{"compound": "40 µm of 4H-GaN, doped to 2e15 cm⁻³", "method": "VASP (PBE)", "breakdown voltage [V]": 4400, "log10 of the tunnelling current at breakdown [A/cm²]": -1.04, "electrons' drift velocity at breakdown [10⁷ cm/s]": 1.04, "holes' ionisation threshold [eV]": 2.98}